DFT results

Crystal & Functional & Remark & Result \\
\hline
Fd-3m MgAl2O4(100) on Fm-3m CaSe(100) & r²SCAN+rVV10 with HSE06 band edges & - & valence offset (film less substrate) -2.50 eV; conduction offset (film less substrate) 1.93 eV \\
P-4m2 InGaAs2(100) [zincblende (110)] on F-43m CdS(110) & r²SCAN+rVV10 with dielectric-dependent hybrid r²SCAN band edges & not checked against measurements & valence offset (film less substrate) 1.68 eV; conduction offset (film less substrate) -0.34 eV \\
BiFeO$_{3}$(11$\bar{2}$0) [R3c] on top of GaP(110) [F$\bar{4}$3m] & r²SCAN+rVV10 with HSE06 band edges & - & valence offset (film less substrate) -1.78 eV; conduction offset (film less substrate) -0.61 eV \\
SrTiO$_{3}$(110) [Pm$\bar{3}$m] on top of Bi$_{2}$O$_{2}$Se(103) [I4/mmm] & r²SCAN+rVV10 with HSE06 band edges & - & valence offset (film less substrate) -1.68 eV \\
ZnSe(110) [F$\bar{4}$3m] on top of InGaP$_{2}$(100) [P$\bar{4}$m2] [zincblende (110)] & r²SCAN+rVV10 with dielectric-dependent hybrid r²SCAN band edges & not checked against measurements & valence offset (film less substrate) -0.74 eV; conduction offset (film less substrate) 0.11 eV \\
AgGaTe$_{2}$(103) [I$\bar{4}$2d] on top of CuInTe$_{2}$(103) [I$\bar{4}$2d], coincidence cell 2 & r²SCAN+rVV10 with HSE06 band edges & not checked against measurements & valence offset (film less substrate) -0.15 eV; conduction offset (film less substrate) 0.08 eV \\
SiGe(110) [F$\bar{4}$3m] on top of Ga$_{2}$AsP(100) [P$\bar{4}$m2] [zincblende (110)], coincidence cell 3 & DFT-HSE06 & this method missed its lab check & valence offset (film less substrate) 0.49 eV; conduction offset (film less substrate) -0.25 eV \\
C2/m As2Te3(001) on P63/mmc MoTe2(0001) & r²SCAN+rVV10 with HSE06 band edges & - & valence offset (film less substrate) 0.34 eV; conduction offset (film less substrate) -0.20 eV \\
CoAl$_{2}$O$_{4}$(100) [Fd$\bar{3}$m] on top of BaTiO$_{3}$(100) [P4mm] & r²SCAN+rVV10 with HSE06 band edges & - & valence offset (film less substrate) -0.54 eV; conduction offset (film less substrate) 1.26 eV \\
CuGaSe$_{2}$(101) [I$\bar{4}$2d] on top of AgGaS$_{2}$(101) [I$\bar{4}$2d] & r²SCAN+rVV10 & not checked against measurements & valence offset (film less substrate) 0.96 eV; conduction offset (film less substrate) -0.05 eV \\
XeF$_{2}$(101) [I4/mmm] on top of ScAlN$_{2}$(110) [Pmc2$_{1}$] [wurtzite (10-10)] & r²SCAN+rVV10 with HSE06 band edges & - & valence offset (film less substrate) -0.98 eV; conduction offset (film less substrate) -1.31 eV \\
RbErO$_{2}$(0001) [R$\bar{3}$m] on top of CaO(100) [Fm$\bar{3}$m] & r²SCAN+rVV10 with HSE06 band edges & 4f levels left out & valence offset (film less substrate) 2.95 eV; conduction offset (film less substrate) 2.73 eV \\
ZnGeAs$_{2}$(110) [I$\bar{4}$2d] on top of ZnGeP$_{2}$(110) [I$\bar{4}$2d] & r²SCAN+rVV10 with dielectric-dependent hybrid r²SCAN band edges & not checked against measurements & valence offset (film less substrate) 0.47 eV; conduction offset (film less substrate) -0.43 eV \\
AlInAs$_{2}$(100) [P$\bar{4}$m2] [zincblende (110)] on top of AgInS$_{2}$(110) [I$\bar{4}$2d], coincidence cell 2 & r²SCAN+rVV10 & not checked against measurements & valence offset (film less substrate) 0.67 eV; conduction offset (film less substrate) 1.01 eV \\
MgAl$_{2}$C$_{2}$(0001) [P$\bar{3}$m1] on top of CoF$_{2}$(101) [P4$_{2}$/mnm] & r²SCAN+rVV10 with HSE06 band edges & - & valence offset (film less substrate) 2.11 eV; conduction offset (film less substrate) -0.33 eV \\
ZnSnAs$_{2}$(110) [I$\bar{4}$2d] on top of InGaP$_{2}$(100) [P$\bar{4}$m2] [zincblende (110)] & r²SCAN+rVV10 with HSE06 band edges & not checked against measurements & valence offset (film less substrate) 0.48 eV; conduction offset (film less substrate) -0.65 eV \\